DFT results

1. Y2ScIn in Imm2: DFT-r2SCAN density of states at the Fermi level 0.94 per eV per atom
2. MgV8O20 in Pm: r2SCAN+U+rVV10 density of states at the Fermi level 0.089 per eV per atom
3. La2Pd3Ge in Fmmm: DFT-r2SCAN density of states at the Fermi level 0.70 per eV per atom
4. Ba3Sn2N2 in P2_1/m, No. 11: r2SCAN+rVV10 density of states at the Fermi level 0.18 per eV per atom
5. Sr2Ga5Sn in Cmcm, No. 63: DFT-r2SCAN density of states at the Fermi level 0.30 per eV per atom
6. Zr5Pd9P7 in Amm2: DFT-r2SCAN density of states at the Fermi level 0.28 per eV per atom
7. Ti3VZn2 in P4/mmm, No. 123: DFT-r2SCAN density of states at the Fermi level 0.56 per eV per atom
8. Sr5Sn2 in Ibam, No. 72: DFT-r2SCAN density of states at the Fermi level 0.12 per eV per atom
9. Sr3Rh4Sn4 in I-43m, No. 217: DFT-r2SCAN density of states at the Fermi level 0.45 per eV per atom
10. Ti6Ni7Al16 in Fm-3m: DFT-r2SCAN density of states at the Fermi level 0.35 per eV per atom
11. NbZn4 in Imma, No. 74: DFT-r2SCAN density of states at the Fermi level 0.40 per eV per atom
12. MnCu3Au12 in P4/mmm, No. 123: DFT-r2SCAN density of states at the Fermi level 0.30 per eV per atom